scalar-relativistic Hartree-Fock run on isolated neutral Pd–I atom pair, lowest state found, E(AB) − E(A) − E(B) (remark: not checked against measurements) finished: interaction energy (0.35 Å apart) = 9109.5 eV, interaction energy (0.4 Å apart) = 6314.6 eV, interaction energy (0.45 Å apart) = 4581.2 eV, interaction energy (0.5 Å apart) = 3413.7 eV, interaction energy (0.6 Å apart) = 1946.9 eV, interaction energy (0.7 Å apart) = 1129.1 eV
transition-state theory on rev-vdW-DF2//r2SCAN+rVV10 run on clean Si(001)-(2×1) with one top-layer P neighbour that is not bonded to the reaction site, at the nearest like site, reaction SiH2Cl2(g) → SiHCl2* + H* (dissociative adsorption) at the two atoms of one dimer (bare Si and bare Si), in-plane supercell area 2.36 nm² (remark: r2SCAN+rVV10 missed its lab check on barriers) finished: log10 of the rate of crossing the barrier in s⁻¹ (from the gas at 1 Torr, per free site, 400 °C) = 1.7, log10 of the rate of crossing the barrier in s⁻¹ (from the gas at 1 Torr, per free site, 600 °C) = 1.7, log10 of the rate of crossing the barrier in s⁻¹ (from the gas at 1 Torr, per free site, 800 °C) = 1.7, log10 of the rate of crossing the barrier in s⁻¹ (from the gas at 1 Torr, per free site, 1000 °C) = 1.7, log10 of the rate constant of crossing the barrier in s⁻¹ (from the adsorbed state, 400 °C) = 9.0, log10 of the rate constant of crossing the barrier in s⁻¹ (from the adsorbed state, 600 °C) = 9.6